First-principles data

We ran optB88-vdW//rev-vdW-DF2 on the reaction Al(N(CH3)2)F* → AlF* + N(CH3)2* on Al-terminated Al3Ti(110) (remark: this method puts whole depositions too far uphill) and found that its reaction energy at infinite separation of the adsorbed species is 0.44 eV.
We ran transition-state theory on rev-vdW-DF2//r2SCAN+rVV10 on the etch step CH2F2(g) → CH2F (on 1 O) + F (on 1 Zr) (CH2F2 breaking its C-F bond) on ZrO$_{2}$($\bar{1}$11) (monoclinic, clean surface) (periodic slab with a lateral area of 1.33 nm²) (remark: not checked against measurements) and found that its log10 of the reaction rate per free site in s⁻¹ from the gas phase at 1 Torr and 25 °C is -9.8, its log10 of the reaction rate per free site in s⁻¹ from the gas phase at 1 Torr and 250 °C is -5.0, its log10 of the reaction rate per free site in s⁻¹ from the gas phase at 1 Torr and 600 °C is -2.2, its log10 of the elementary-step rate constant in s⁻¹ from the adsorbed state at T = 25 °C is -8.4, its log10 of the elementary-step rate constant in s⁻¹ from the adsorbed state at T = 250 °C is 0.7 and its log10 of the elementary-step rate constant in s⁻¹ from the adsorbed state at T = 600 °C is 5.6.
When the surface reaction Ta(C$_{2}$H$_{4}$)I$_{4}$_ads → TaI$_{4}$_ads + C$_{2}$H$_{4}$_ads on Al$_{3}$Ta(110), Al termination is calculated with harmonic transition-state theory on RPBE//rev-vdW-DF2, the log10(k$_{f}$/s⁻¹) at 200 °C is 10.3, the log10(k$_{f}$/s⁻¹) at 300 °C is 10.7, the log10(k$_{f}$/s⁻¹) at 400 °C is 11.1 and the log10 of the reverse rate constant in s⁻¹ at 300 °C, per site at unit coverages is 1.3.
We ran HISS + transition-state theory with a kT/h prefactor on vacant O site near the boundary between non-crystalline HfO$_{2}$ and non-crystalline SiO$_{2}$ (1.2 Å into the amorphous HfO2 from interface 1, total charge +2, reaction: H in the O vacancy + H on a nearby anion → the vacancy + H2) (remark: one path at one site in one model; an end point may not be fully relaxed; may include a change elsewhere in the stack; not checked against measurements) and found that its zero-point-corrected log10 of the reverse reaction rate in s⁻¹ at 125 °C is 1.7 and its zero-point-corrected log10 of the reverse reaction rate in s⁻¹ at 400 °C is 6.5.
We ran optB88-vdW//rev-vdW-DF2 on the reaction CH2CHCHC* + O* → CHCHCHC* + OH* on Ru(10-11) (remark: the same calculation in rev-vdW-DF2 missed its lab check; a lower path, on which other bonds change too, may exist) and found that its barrier height from the separately adsorbed reactants is 1.60 eV.
When gaseous AsH2(tBu)⁺ (doublet, cation of: (tert-butyl)arsine) is calculated with ωB97X-D3(BJ), the central atom–ligand distance d(As–H) is 1.504 Å, the central atom–ligand distance d(As–C) is 1.974 Å, the bond angle ∠(C–As–H) is 112 degrees and the H–As–H angle is 105 degrees.
We ran ωB97M-V/C-PCM//B3LYP-D4 on hydrolysis of the Ge–O bond of Ge(OH)$_{3}$-OSiH$_{3}$ (a cluster model of SiGe oxide) in aqueous solution (neat H₂O, 3 added explicit H₂O, associative route other than the lowest-lying one located) (remark: this method missed its lab check) and found that its largest free energy barrier at 25 °C measured from the reactants or any preceding minimum is 59.1 kJ/mol.
We ran r2SCAN+rVV10 on TiBr4 adsorbed on amorphous Si3N4 with 4.3 NH2 and 4.3 NH per nm² (1.16 nm² cell) (remark: not checked against measurements; includes a surface proton's move; one patch of a glass that a learned potential made; the slab has a lower form) and found that its adsorption energy of the intact molecule, negative when bound is -1.78 eV.
We ran hybrid DFT (HSE06) on Mg on Y's site in YAl3N4 in Cm (an ordered alloy) and found that its Mg–N nearest-neighbour bond length for charge +1 is 1.96 Å, its distance of the Mg atom from the lattice site, charge +1 is 0.44 Å, its Mg–N nearest-neighbour bond length for charge 0 is 2.02 Å, its distance of the Mg atom from the lattice site, charge 0 is 0.18 Å, its Mg–N nearest-neighbour bond length for charge -1 is 2.00 Å and its distance of the Mg atom from the lattice site, charge -1 is 0.03 Å.
When an adlayer of CH2CHCH2 on Mo(111) (1.2 nm² cell) is calculated with rev-vdW-DF2, the E$_{form}$ per adsorbate (mean, 0.8 nm⁻², reference states CH$_{4}$(g), H$_{2}$(g)) is 1.60 eV, the E$_{form}$ per adsorbate (mean, 1.7 nm⁻², reference states CH$_{4}$(g), H$_{2}$(g)) is 1.61 eV, the E$_{form}$ per adsorbate (mean, 2.5 nm⁻², reference states CH$_{4}$(g), H$_{2}$(g)) is 1.62 eV, the E$_{form}$ per adsorbate (mean, 3.3 nm⁻², reference states CH$_{4}$(g), H$_{2}$(g)) is 1.62 eV, the E$_{form}$ per adsorbate (mean, 4.2 nm⁻², reference states CH$_{4}$(g), H$_{2}$(g)) is 1.71 eV and the E$_{form}$ per adsorbate (mean, 5.0 nm⁻², reference states CH$_{4}$(g), H$_{2}$(g)) is 1.95 eV.
When the reaction NbOF$_{3}$(g) → NbF$_{3}$(g) + O(g) is calculated with B2GP-PLYP-D3(BJ)//ωB97X-D3(BJ) (remark: not checked against measurements; a ground state's spin is unsure), the bond cleavage energy at 0 K is 7.93 eV.
We ran scalar-relativistic r2SCAN on an isolated neutral Mn–Tc atom pair (lowest-energy state found, μ > 0 for Tc(δ+) polarity) and found that its net electric dipole at a pair distance of 2 Å is 0.70 D.
When gaseous GaMe(NHtBu) (name: (tert-butylamido)(methyl)gallium) is calculated with ωB97X-D3(BJ), the zero-point energy is 4.732 eV.
We ran LAK on r2SCAN geometries on an O atom (bonded to 1 Ga and 2 Zn; 3.97 Å from the defect) at interstitial H (charge +1; as a hydroxyl; nearest metals Ga at 2.4 Å, Zn at 2.6 Å, Ga at 3.2 Å, In at 3.2 Å and Ga at 3.4 Å) in InGaZnO$_{4}$ in a low-density amorphous state at 4.75 g/cm³ (remark: such values missed their lab check; a learned potential made the glass; includes a lasting rearrangement of the glass) and found that its ¹⁷O quadrupolar coupling constant C_Q is 4.26 MHz.
We ran ωB97M-V//ωB97X-D3(BJ) on the gas-phase dissociation GaCl3(NHMe2)⁻ → GaCl2(NHMe2) + Cl⁻ (remark: not checked against measurements) and found that its ΔE$_{diss}$(0 K) is 1.56 eV.
We ran HSE06-D3(BJ)//r2SCAN+rVV10 on the reaction O-[C3H9Si]* + Ru(dmpd)2 → O-Ru(dmpd)* + [C3H9Si]dmpd (Ru(dmpd)2 = bis(2,4-dimethylpentadienyl)ruthenium) at a full inhibitor layer of (dimethylamino)trimethylsilane (bound by SiMe3(NMe2) + H* → SiC3H9* + C2H7N; 2.8 per nm²), less one molecule per cell, on amorphous SiO$_{2}$ with 4.1 OH/nm² (lateral cell area: 1.45 nm²) (remark: not checked against measurements; from a constrained structure, not a true saddle; one patch of a glass that a learned potential made; the slab has a lower form) and found that its apparent barrier (transition state vs. separated reactants) is 2.14 eV and its transition-state energy relative to the adsorbed state is 2.96 eV.